Relaxed structures from a DFT study of Y on Ga's site at the threading edge (a-type) dislocation in GaN (P63mc)

They can include metastable forms and reference structures, such as a clean host or a free molecule. Learned potentials proposed many of the starting structures, and made any amorphous part.

The defect in the dipole's cell (Ga339N340Y), relaxed in r2SCAN:
680
Lattice="27.1054 0 -0.0001 1.511 27.6512 -0.0001 0 0 10.3674" pbc="T T T"
Ga 19.518 1.546 -0.001
Ga 16.186 1.61 0.002
Ga 12.815 1.775 0.003
Ga 2.559 1.943 -0.001
Ga 9.424 1.955 0.002
Ga 17.88 4.287 0
Ga 14.591 4.385 -0.001
Ga 4.123 4.74 0.001
Ga 7.866 4.76 0.003
Ga 19.52 7.007 0
Ga 16.333 7.072 0
Ga 17.971 9.802 0.004
Ga 21.071 9.764 0.001
Ga 24.165 9.841 0
Ga 14.91 9.943 0.005
Ga 11.896 10.133 0.004
Ga 19.515 12.536 0.004
Ga 16.494 12.691 0.007
Ga 13.501 12.899 0.005
Ga 10.528 13.126 0.003
Ga 7.515 13.288 0.001
Ga 18.049 15.42 0.013
Ga 15.078 15.667 0.01
Ga 12.081 15.865 0.008
Ga 9.048 16.016 0.005
Ga 5.971 16.056 0.002
Ga 19.648 18.085 0.001
Ga 16.73 18.416 0.029
Ga 13.698 18.607 0.014
Ga 10.623 18.749 0.009
Ga 4.385 18.798 0.001
Ga 7.51 18.818 0.005
Ga 18.822 21.121 0.01
Ga 15.56 21.291 0.017
Ga 9.118 21.547 0.004
Ga 12.329 21.453 0.009
Ga 5.904 21.565 0
Ga 21.02 23.69 0.004
Ga 17.506 23.903 0.009
Ga 14.131 24.084 0.007
Ga 10.804 24.235 0.004
Ga 7.51 24.294 0.001
Ga 19.34 26.487 0.002
Ga 15.93 26.669 0.006
Ga 26.144 26.668 -0.001
Ga 12.547 26.847 0.005
Ga 5.84 27.005 -0.001
Ga 9.175 27.002 0.002
N 17.975 9.807 1.949
N 21.076 9.765 1.945
N 24.172 9.842 1.943
N 27.212 10.044 1.941
N 11.877 10.147 1.949
N 3.034 10.378 1.924
N 8.942 10.422 1.926
N 5.987 10.654 1.901
N 19.524 12.543 1.939
N 22.576 12.551 1.932
N 16.502 12.701 1.947
N 25.588 12.752 1.933
N 1.433 13.069 1.935
N 10.532 13.138 1.942
N 4.437 13.296 1.929
N 7.526 13.317 1.932
N 21.046 15.243 1.919
N 18.049 15.424 1.943
N 24.033 15.409 1.904
N 26.967 15.787 1.936
N 12.087 15.882 1.949
N 2.885 15.993 1.937
N 9.057 16.033 1.944
N 5.969 16.071 1.941
N 22.474 18.028 1.85
N 19.62 18.07 1.905
N 25.332 18.514 1.946
N 1.285 18.702 1.939
N 4.387 18.805 1.944
N 7.511 18.824 1.948
N 18.612 21.205 1.918
N 23.502 21.188 1.865
N 26.692 21.401 1.902
N 2.726 21.503 1.942
N 19.521 1.523 1.965
N 16.192 1.583 1.969
N 22.855 1.567 1.965
N 26.252 1.727 1.963
N 12.811 1.755 1.967
N 2.564 1.919 1.966
N 9.418 1.935 1.97
N 5.995 2.098 1.975
N 17.881 4.272 1.961
N 21.162 4.256 1.96
N 24.47 4.329 1.96
N 14.586 4.37 1.964
N 0.73 4.494 1.962
N 11.239 4.541 1.966
N 4.169 4.713 1.972
N 7.816 4.734 1.974
N 19.522 7.001 1.955
N 22.731 7.021 1.953
N 16.322 7.069 1.957
N 25.954 7.136 1.953
N 13.12 7.212 1.959
N 2.093 7.359 1.951
N 9.891 7.418 1.956
N 5.211 7.8 1.951
N 6.78 7.812 1.953
N 14.905 9.952 1.951
N 13.509 12.918 1.95
N 15.084 15.689 1.953
N 16.709 18.446 1.961
N 13.686 18.624 1.955
N 10.622 18.76 1.952
N 15.487 21.305 1.958
N 9.114 21.546 1.955
N 12.306 21.456 1.958
N 5.916 21.562 1.951
N 21.04 23.6 1.988
N 17.464 23.922 1.973
N 24.581 23.895 1.962
N 14.114 24.075 1.967
N 27.989 24.108 1.954
N 4.215 24.24 1.958
N 10.799 24.223 1.964
N 7.51 24.281 1.961
N 19.349 26.449 1.975
N 22.714 26.447 1.971
N 26.148 26.637 1.963
N 15.923 26.654 1.97
N 2.456 26.829 1.961
N 12.544 26.827 1.968
N 5.837 26.981 1.966
N 9.177 26.981 1.968
Ga 17.85 0.665 2.594
Ga 21.19 0.662 2.592
Ga 14.462 0.838 2.597
Ga 24.586 0.825 2.591
Ga 0.895 1.013 2.593
Ga 11.078 1.014 2.597
Ga 4.312 1.183 2.591
Ga 7.679 1.183 2.593
Ga 16.216 3.434 2.594
Ga 19.518 3.373 2.593
Ga 22.828 3.416 2.592
Ga 12.877 3.595 2.595
Ga 26.185 3.565 2.592
Ga 2.485 3.758 2.596
Ga 9.497 3.777 2.599
Ga 5.996 3.976 2.598
Ga 17.906 6.116 2.594
Ga 21.132 6.099 2.593
Ga 14.684 6.215 2.595
Ga 24.372 6.169 2.591
Ga 0.529 6.33 2.59
Ga 11.447 6.382 2.594
Ga 3.82 6.535 2.592
Ga 8.175 6.559 2.595
Ga 19.516 8.839 2.596
Ga 16.398 8.911 2.598
Ga 22.648 8.857 2.594
Ga 25.759 8.97 2.595
Ga 13.322 9.057 2.599
Ga 1.703 9.182 2.596
Ga 10.291 9.25 2.599
Ga 4.611 9.556 2.59
Ga 7.378 9.574 2.591
Ga 17.973 11.639 2.598
Ga 21.052 11.591 2.594
Ga 24.135 11.669 2.592
Ga 14.943 11.797 2.599
Ga 27.16 11.882 2.59
Ga 11.946 11.999 2.597
Ga 3.008 12.198 2.591
Ga 8.973 12.243 2.595
Ga 5.988 12.409 2.592
Ga 19.498 14.357 2.596
Ga 22.576 14.353 2.592
Ga 16.497 14.539 2.6
Ga 25.602 14.571 2.587
Ga 13.526 14.769 2.599
Ga 1.44 14.899 2.59
Ga 10.53 14.97 2.597
Ga 4.448 15.099 2.594
Ga 7.508 15.12 2.596
Ga 21.012 17.012 2.592
Ga 24.047 17.167 2.584
Ga 18.079 17.259 2.606
Ga 15.139 17.54 2.606
Ga 26.946 17.619 2.593
Ga 12.117 17.72 2.6
Ga 2.869 17.813 2.591
Ga 5.957 17.89 2.593
Ga 9.054 17.856 2.597
Ga 17.012 20.28 2.607
Ga 25.306 20.384 2.599
Ga 1.198 20.531 2.584
Ga 13.851 20.458 2.595
Ga 4.34 20.634 2.588
Ga 10.688 20.591 2.594
Ga 7.514 20.653 2.592
Ga 19.061 22.949 2.613
Ga 22.933 22.933 2.603
Ga 15.729 23.123 2.598
Ga 26.361 23.202 2.582
Ga 2.589 23.33 2.585
Ga 12.419 23.286 2.595
Ga 5.876 23.394 2.589
Ga 9.143 23.379 2.593
Ga 21.03 25.522 2.594
Ga 17.576 25.742 2.599
Ga 24.478 25.732 2.588
Ga 14.191 25.907 2.596
Ga 27.903 25.935 2.589
Ga 4.179 26.078 2.59
Ga 7.509 26.123 2.592
Ga 10.831 26.063 2.594
Ga 22.983 19.6 2.659
Y 20.309 20.026 2.73
N 22.35 19.819 4.333
N 17.911 6.12 4.548
N 21.126 6.106 4.546
N 14.709 6.214 4.547
N 24.347 6.176 4.544
N 0.448 6.323 4.54
N 11.531 6.368 4.544
N 3.563 6.494 4.521
N 8.437 6.516 4.524
N 19.514 8.835 4.54
N 16.401 8.9 4.542
N 22.642 8.854 4.538
N 13.337 9.037 4.54
N 25.742 8.962 4.535
N 1.665 9.164 4.53
N 10.331 9.225 4.536
N 4.54 9.54 4.501
N 7.453 9.558 4.503
N 17.965 11.623 4.537
N 21.054 11.585 4.533
N 24.14 11.664 4.53
N 14.929 11.77 4.54
N 27.164 11.87 4.53
N 11.939 11.976 4.54
N 3.006 12.191 4.522
N 8.977 12.235 4.526
N 5.989 12.372 4.512
N 19.495 14.342 4.527
N 22.586 14.363 4.52
N 16.468 14.498 4.537
N 25.604 14.575 4.524
N 13.506 14.741 4.543
N 1.451 14.884 4.527
N 10.517 14.955 4.537
N 4.456 15.081 4.527
N 7.499 15.102 4.53
N 21.019 17.035 4.506
N 18.011 17.184 4.53
N 24.024 17.244 4.505
N 15.109 17.511 4.548
N 26.95 17.603 4.527
N 12.098 17.704 4.545
N 2.872 17.803 4.533
N 9.041 17.845 4.54
N 5.954 17.882 4.536
N 25.168 20.34 4.533
N 1.164 20.528 4.537
N 4.328 20.635 4.542
N 10.667 20.59 4.549
N 7.502 20.655 4.545
N 26.345 23.195 4.549
N 2.58 23.344 4.549
N 17.845 0.689 4.561
N 21.193 0.685 4.559
N 14.463 0.862 4.56
N 24.587 0.856 4.554
N 0.892 1.043 4.556
N 11.078 1.042 4.561
N 4.315 1.217 4.562
N 7.673 1.216 4.564
N 19.518 3.388 4.554
N 22.826 3.435 4.553
N 16.217 3.451 4.555
N 12.885 3.61 4.556
N 26.177 3.587 4.552
N 2.471 3.774 4.56
N 9.509 3.789 4.563
N 5.995 4.036 4.574
N 19.637 19.791 4.625
N 16.875 20.281 4.553
N 13.802 20.455 4.552
N 19.137 22.939 4.581
N 22.907 22.95 4.562
N 15.731 23.156 4.568
N 12.413 23.306 4.56
N 5.87 23.409 4.551
N 9.137 23.394 4.554
N 21.027 25.552 4.569
N 17.583 25.759 4.565
N 24.479 25.761 4.554
N 14.189 25.94 4.561
N 27.899 25.961 4.552
N 4.179 26.106 4.555
N 7.505 26.146 4.556
N 10.824 26.091 4.56
Ga 4.886 7.717 5.086
Ga 7.111 7.735 5.089
Ga 23.404 21.131 5.148
Ga 19.518 1.544 5.184
Ga 16.186 1.609 5.185
Ga 22.856 1.596 5.182
Ga 12.813 1.778 5.187
Ga 26.249 1.758 5.182
Ga 2.559 1.945 5.183
Ga 9.423 1.958 5.186
Ga 5.996 2.132 5.182
Ga 17.881 4.287 5.183
Ga 21.159 4.273 5.182
Ga 24.462 4.348 5.18
Ga 14.591 4.384 5.183
Ga 0.711 4.51 5.178
Ga 11.26 4.551 5.18
Ga 4.124 4.741 5.184
Ga 7.865 4.761 5.187
Ga 19.52 7.007 5.184
Ga 22.717 7.028 5.182
Ga 16.333 7.071 5.184
Ga 25.909 7.14 5.179
Ga 13.166 7.209 5.182
Ga 1.946 7.35 5.179
Ga 10.042 7.405 5.182
Ga 17.972 9.801 5.188
Ga 21.072 9.765 5.186
Ga 24.164 9.841 5.185
Ga 14.907 9.938 5.188
Ga 27.196 10.036 5.184
Ga 11.895 10.132 5.187
Ga 3.013 10.374 5.178
Ga 8.969 10.418 5.181
Ga 5.99 10.577 5.168
Ga 19.516 12.538 5.189
Ga 22.576 12.556 5.185
Ga 16.486 12.678 5.191
Ga 25.593 12.747 5.182
Ga 13.499 12.896 5.188
Ga 1.445 13.053 5.18
Ga 10.526 13.125 5.187
Ga 4.453 13.265 5.182
Ga 7.515 13.287 5.184
Ga 21.031 15.263 5.182
Ga 18.023 15.394 5.193
Ga 24.03 15.439 5.185
Ga 15.07 15.664 5.189
Ga 26.986 15.761 5.179
Ga 12.075 15.863 5.191
Ga 2.9 15.972 5.184
Ga 9.046 16.015 5.189
Ga 5.971 16.055 5.185
Ga 19.556 18.067 5.219
Ga 22.428 18.122 5.165
Ga 16.697 18.429 5.181
Ga 25.355 18.477 5.162
Ga 13.675 18.61 5.194
Ga 1.294 18.687 5.183
Ga 10.612 18.75 5.191
Ga 4.39 18.798 5.185
Ga 7.508 18.818 5.188
Ga 18.556 21.114 5.225
Ga 15.43 21.316 5.2
Ga 26.636 21.373 5.199
Ga 2.712 21.505 5.184
Ga 12.283 21.46 5.193
Ga 5.91 21.567 5.186
Ga 9.104 21.55 5.189
Ga 21.002 23.663 5.195
Ga 17.48 23.918 5.2
Ga 24.572 23.924 5.182
Ga 14.112 24.102 5.193
Ga 27.981 24.129 5.181
Ga 10.795 24.242 5.188
Ga 4.215 24.26 5.183
Ga 7.509 24.298 5.185
Ga 19.337 26.482 5.186
Ga 22.716 26.479 5.182
Ga 15.923 26.675 5.192
Ga 26.147 26.672 5.183
Ga 2.455 26.859 5.184
Ga 12.542 26.854 5.189
Ga 5.84 27.008 5.184
Ga 9.173 27.006 5.186
N 19.52 1.524 7.149
N 22.856 1.569 7.148
N 26.251 1.727 7.147
N 17.881 4.273 7.145
N 21.163 4.258 7.144
N 24.47 4.33 7.144
N 14.586 4.37 7.148
N 0.73 4.495 7.146
N 19.523 7.003 7.139
N 22.731 7.024 7.137
N 16.322 7.07 7.141
N 25.953 7.139 7.137
N 13.12 7.212 7.143
N 2.092 7.36 7.135
N 9.891 7.417 7.139
N 5.211 7.799 7.135
N 6.78 7.811 7.137
N 17.976 9.81 7.133
N 21.076 9.771 7.13
N 24.17 9.85 7.127
N 14.904 9.95 7.135
N 27.21 10.049 7.126
N 11.877 10.146 7.133
N 3.034 10.377 7.107
N 8.942 10.421 7.11
N 5.987 10.653 7.085
N 19.524 12.553 7.124
N 22.573 12.571 7.118
N 16.499 12.697 7.132
N 25.583 12.768 7.12
N 13.507 12.915 7.133
N 1.435 13.067 7.119
N 10.532 13.137 7.126
N 4.437 13.295 7.113
N 7.525 13.316 7.115
N 21.036 15.281 7.1
N 18.039 15.418 7.128
N 24.024 15.463 7.114
N 15.079 15.684 7.135
N 26.975 15.783 7.12
N 12.084 15.881 7.133
N 2.887 15.991 7.122
N 9.056 16.033 7.128
N 5.97 16.07 7.125
N 19.562 18.083 7.137
N 22.48 18.131 7.078
N 16.682 18.441 7.131
N 25.372 18.497 7.101
N 13.672 18.626 7.139
N 1.293 18.698 7.123
N 4.388 18.805 7.128
N 7.509 18.825 7.132
N 10.616 18.761 7.135
N 23.49 21.163 7.092
N 26.619 21.356 7.143
N 2.704 21.495 7.134
N 9.106 21.547 7.141
N 12.289 21.459 7.146
N 5.907 21.561 7.138
N 24.575 23.9 7.145
N 27.976 24.095 7.14
N 4.21 24.237 7.143
N 10.797 24.224 7.149
N 7.507 24.281 7.146
N 26.147 26.638 7.147
N 2.451 26.825 7.146
N 16.191 1.585 7.152
N 12.812 1.753 7.152
N 2.563 1.918 7.15
N 9.418 1.935 7.154
N 5.994 2.098 7.159
N 11.24 4.54 7.15
N 4.168 4.713 7.156
N 7.816 4.734 7.158
N 18.522 21.17 7.172
N 15.443 21.313 7.156
N 21.029 23.625 7.165
N 17.483 23.898 7.162
N 14.114 24.077 7.153
N 19.346 26.453 7.157
N 22.714 26.451 7.153
N 15.927 26.647 7.155
N 12.544 26.827 7.152
N 5.835 26.98 7.15
N 9.176 26.981 7.152
Ga 19.882 19.935 7.623
Ga 22.124 19.964 7.636
Ga 21.031 17.079 7.748
Ga 24.015 17.291 7.741
Ga 25.109 20.314 7.748
Ga 22.913 22.926 7.749
Ga 17.847 0.666 7.777
Ga 21.19 0.664 7.774
Ga 14.465 0.833 7.78
Ga 24.586 0.825 7.775
Ga 0.892 1.01 7.777
Ga 11.079 1.014 7.781
Ga 4.311 1.182 7.775
Ga 7.679 1.183 7.777
Ga 16.216 3.435 7.778
Ga 19.518 3.373 7.777
Ga 22.828 3.417 7.775
Ga 12.878 3.593 7.779
Ga 26.185 3.566 7.775
Ga 2.484 3.757 7.78
Ga 9.497 3.777 7.783
Ga 5.996 3.975 7.782
Ga 17.906 6.117 7.778
Ga 21.132 6.1 7.777
Ga 14.684 6.215 7.778
Ga 24.372 6.171 7.775
Ga 0.528 6.331 7.774
Ga 11.448 6.381 7.777
Ga 3.819 6.535 7.776
Ga 8.175 6.559 7.779
Ga 19.517 8.842 7.78
Ga 16.399 8.912 7.782
Ga 22.648 8.861 7.778
Ga 25.757 8.974 7.778
Ga 13.322 9.056 7.783
Ga 1.702 9.184 7.779
Ga 10.291 9.249 7.783
Ga 4.611 9.555 7.774
Ga 7.378 9.574 7.774
Ga 17.975 11.643 7.782
Ga 21.054 11.6 7.777
Ga 24.131 11.681 7.774
Ga 14.941 11.795 7.784
Ga 27.154 11.89 7.773
Ga 11.945 11.998 7.78
Ga 3.008 12.197 7.775
Ga 8.973 12.242 7.778
Ga 5.988 12.408 7.776
Ga 19.505 14.372 7.777
Ga 22.57 14.387 7.766
Ga 16.491 14.532 7.785
Ga 25.587 14.599 7.767
Ga 13.522 14.766 7.781
Ga 1.44 14.897 7.772
Ga 10.528 14.969 7.78
Ga 4.449 15.098 7.777
Ga 7.508 15.12 7.779
Ga 18.036 17.24 7.79
Ga 15.121 17.534 7.782
Ga 26.943 17.62 7.766
Ga 12.108 17.719 7.783
Ga 2.87 17.813 7.774
Ga 5.956 17.89 7.777
Ga 9.051 17.856 7.781
Ga 16.931 20.261 7.8
Ga 1.152 20.522 7.769
Ga 13.826 20.457 7.789
Ga 4.326 20.632 7.773
Ga 10.678 20.591 7.782
Ga 7.507 20.653 7.777
Ga 19.124 22.914 7.787
Ga 15.735 23.126 7.781
Ga 26.338 23.174 7.763
Ga 2.579 23.324 7.769
Ga 12.418 23.288 7.779
Ga 5.872 23.393 7.774
Ga 9.141 23.38 7.777
Ga 21.027 25.531 7.772
Ga 17.584 25.726 7.782
Ga 24.476 25.73 7.772
Ga 14.193 25.907 7.782
Ga 27.896 25.925 7.772
Ga 4.176 26.075 7.774
Ga 7.507 26.122 7.776
Ga 10.83 26.063 7.779
N 17.844 0.692 9.745
N 21.195 0.69 9.742
N 14.465 0.858 9.743
N 24.586 0.853 9.738
N 0.89 1.039 9.74
N 11.08 1.037 9.745
N 4.315 1.214 9.746
N 7.674 1.214 9.748
N 19.518 3.389 9.738
N 22.827 3.436 9.736
N 16.216 3.451 9.739
N 12.886 3.608 9.74
N 26.177 3.585 9.736
N 2.471 3.772 9.743
N 9.51 3.788 9.747
N 17.91 6.121 9.731
N 21.126 6.106 9.73
N 14.708 6.215 9.731
N 24.347 6.176 9.727
N 0.448 6.323 9.723
N 11.532 6.368 9.728
N 3.562 6.494 9.705
N 8.437 6.516 9.707
N 19.514 8.835 9.724
N 16.401 8.901 9.725
N 22.642 8.855 9.721
N 13.339 9.041 9.725
N 25.743 8.963 9.718
N 1.664 9.165 9.714
N 10.332 9.226 9.719
N 4.539 9.541 9.685
N 7.453 9.559 9.687
N 17.965 11.625 9.72
N 21.054 11.585 9.716
N 24.142 11.663 9.712
N 14.935 11.779 9.725
N 27.162 11.875 9.714
N 11.941 11.978 9.724
N 3.005 12.193 9.706
N 8.979 12.236 9.71
N 5.989 12.373 9.696
N 19.496 14.341 9.71
N 22.587 14.356 9.698
N 16.489 14.522 9.724
N 25.6 14.586 9.705
N 13.515 14.746 9.727
N 1.447 14.889 9.712
N 10.522 14.958 9.721
N 4.455 15.083 9.711
N 7.5 15.104 9.714
N 21.036 16.995 9.664
N 18.075 17.24 9.719
N 24.006 17.28 9.679
N 15.143 17.518 9.73
N 26.927 17.614 9.717
N 12.115 17.708 9.73
N 2.863 17.806 9.718
N 9.048 17.847 9.725
N 5.952 17.885 9.721
N 20.249 19.865 9.747
N 21.824 19.871 9.722
N 24.97 20.307 9.709
N 13.887 20.452 9.746
N 28.21 20.522 9.722
N 4.31 20.635 9.727
N 10.695 20.591 9.736
N 7.506 20.656 9.731
N 22.87 22.958 9.727
N 15.767 23.136 9.749
N 26.316 23.186 9.729
N 2.569 23.339 9.732
N 12.428 23.299 9.743
N 5.868 23.407 9.735
N 9.142 23.392 9.738
N 17.593 25.749 9.748
N 24.472 25.755 9.74
N 14.197 25.927 9.746
N 27.892 25.951 9.736
N 4.176 26.101 9.739
N 7.506 26.142 9.74
N 10.828 26.086 9.744
N 5.995 4.035 9.758
N 17.108 20.248 9.752
N 19.195 22.955 9.751
N 21.03 25.57 9.752
Ga 4.885 7.717 10.269
Ga 7.111 7.735 10.273
Ga 24.02 15.448 10.337
Ga 22.413 18.096 10.297
Ga 23.231 21.135 10.315
Ga 26.538 21.35 10.322
Ga 22.857 1.597 10.366
Ga 26.249 1.756 10.366
Ga 5.996 2.131 10.365
Ga 21.16 4.274 10.366
Ga 24.463 4.349 10.363
Ga 0.711 4.509 10.361
Ga 11.261 4.55 10.364
Ga 22.717 7.028 10.365
Ga 25.909 7.14 10.362
Ga 13.166 7.211 10.366
Ga 1.946 7.351 10.362
Ga 10.043 7.406 10.366
Ga 27.196 10.038 10.366
Ga 3.013 10.376 10.362
Ga 8.969 10.419 10.365
Ga 5.99 10.577 10.352
Ga 22.579 12.551 10.365
Ga 25.591 12.753 10.361
Ga 1.444 13.056 10.364
Ga 4.453 13.267 10.366
Ga 21.036 15.243 10.363
Ga 26.981 15.766 10.36
Ga 2.898 15.974 10.366
Ga 25.33 18.483 10.352
Ga 1.281 18.686 10.363
Ga 2.681 21.499 10.359
Ga 24.553 23.914 10.361
Ga 27.968 24.116 10.362
Ga 4.21 24.255 10.365
Ga 22.717 26.487 10.366
Ga 2.451 26.854 10.366
